Task: estimate the transition-state theory on ωB97M-V//r²SCAN+rVV10 result for the reaction O-H* + HfCl4 → O-HfCl3* + HCl at a full inhibitor layer of (dimethylamino)trimethylsilane (bound by SiMe3(NMe2) + H* → SiC3H9* + C2H7N; 2.8 per nm²) on a-SiO2 (4.1 OH/nm²) (1.45 nm² surface unit cell, gas-phase pressure of 10 Pa) (remark: not checked against measurements; one patch of a glass that a learned potential made; the slab has a lower form; with estimated vibrations).
Answer: lg(r_net / s⁻¹) per site, competing pathways excluded, T = 150 °C -7.1, lg(r_net / s⁻¹) per site, competing pathways excluded, T = 250 °C -5.9 and lg(r_net / s⁻¹) per site, competing pathways excluded, T = 350 °C -5.1

Task: estimate the transition-state theory on rev-vdW-DF2//r²SCAN+rVV10 result for the reaction N-H* + BuCHCH2 → N-(BuCHCH2·H)* (BuCHCH2 = 1-hexene) on a-Si3N4 with 4.3 NH2/nm² and 4.3 NH/nm² (1.16 nm² surface unit cell, gas-phase pressure of 10 Pa) (remark: this method missed its lab check on sticking probabilities; its edge-sharing tetrahedra may be unusually reactive; one patch of a glass that a learned potential made; the slab has a lower form).
Answer: lg(r_net / s⁻¹) per site, competing pathways excluded, T = 150 °C -18.2, lg(r_net / s⁻¹) per site, competing pathways excluded, T = 250 °C -15.1, lg(r_net / s⁻¹) per site, competing pathways excluded, T = 350 °C -13.0 and lg(r_net / s⁻¹) per site, competing pathways excluded, T = 450 °C -11.5

Q: What does transition-state theory on r²SCAN+rVV10 give for the reaction Ru(EtCp)2 → C14H17Ru* + H* (by C-H scission; Ru(EtCp)2 = bis(ethylcyclopentadienyl)ruthenium) at a full inhibitor layer of isopropanol (bound by iPrOH → C3H7O* + ½ H2; 3.8 per nm²) on clean Ru(0001) surface (1.57 nm² surface unit cell, gas-phase pressure of 10 Pa) (remark: not checked against measurements; an unconfirmed saddle; assumes that the H is carried off; the inhibitors move aside, over an unknown barrier; with estimated vibrations)?
A: The lg(r_net / s⁻¹) per site, competing pathways excluded, T = 150 °C is -1.4, the lg(r_net / s⁻¹) per site, competing pathways excluded, T = 250 °C is -1.5 and the lg(r_net / s⁻¹) per site, competing pathways excluded, T = 350 °C is -1.5.

Task: estimate the transition-state theory on rev-vdW-DF2//r²SCAN+rVV10 result for the reaction [C11H19O2]* + HfCp(NMe2)3 → NMe2* + [C11H19O2]Hf(C5H5)(NMe2)2* (HfCp(NMe2)3 = (cyclopentadienyl)tris(dimethylamido)hafnium) at a full inhibitor layer of 2,2,6,6-tetramethyl-3,5-heptanedione (enol) (bound by Hthd + OH* → C11H19O2* + H2O; 1.7 per nm²) on amorphous HfO2 with 6.7 OH per nm² (1.19 nm² cell, gas at 10 Pa) (remark: not checked against measurements; from a constrained structure, not a true saddle; one patch of a glass that a learned potential made; the final products' energy is unknown; with estimated vibrations).
Answer: lg(r_net / s⁻¹) per site, competing pathways excluded, T = 150 °C -56.8, lg(r_net / s⁻¹) per site, competing pathways excluded, T = 250 °C -47.3 and lg(r_net / s⁻¹) per site, competing pathways excluded, T = 350 °C -40.9

Q: What does transition-state theory on optB88-vdW//r²SCAN+rVV10 give for the reaction [C2H5O]* + Ru(EtCp)2 → EtCp* + [C2H5O]Ru(EtCp) (Ru(EtCp)2 = bis(ethylcyclopentadienyl)ruthenium) at a full inhibitor layer of ethanol (bound by EtOH → C2H5O* + ½ H2; 6.7 per nm²), less one molecule per cell, on clean W(110) surface (1.48 nm² surface unit cell, gas-phase pressure of 10 Pa) (remark: not checked against measurements; an inhibitor lifts off the surface, over an unknown barrier; from a constrained structure, not a true saddle; includes a rearrangement of the surface; the final products' energy is unknown; the reference layer relaxed to a lower form; the top may be a constrained point on the way into the layer; with estimated vibrations)?
A: The lg(r_net / s⁻¹) per site, competing pathways excluded, T = 150 °C is -28.2, the lg(r_net / s⁻¹) per site, competing pathways excluded, T = 250 °C is -23.2 and the lg(r_net / s⁻¹) per site, competing pathways excluded, T = 350 °C is -19.7.

Task: estimate the transition-state theory on HSE06-D3(BJ)//r²SCAN+rVV10 result for the reaction AlMe3 → AlMe2* + Me* (AlMe3 = trimethylaluminium) on a-Al2O3 (7.2 OH/nm²) (1.11 nm² surface unit cell, gas-phase pressure of 10 Pa) (remark: r2SCAN+rVV10 missed its lab check on sticking probabilities; includes a surface proton's move; one patch of a glass that a learned potential made; other bonds change too; the product can fall back, so it assumes a further step that takes 1 s; the slab has a lower form; with estimated vibrations).
Answer: lg(r_net / s⁻¹) per site, competing pathways excluded, T = 150 °C -0.3, lg(r_net / s⁻¹) per site, competing pathways excluded, T = 250 °C -0.5, lg(r_net / s⁻¹) per site, competing pathways excluded, T = 350 °C -0.8 and lg(r_net / s⁻¹) per site, competing pathways excluded, T = 450 °C -2.5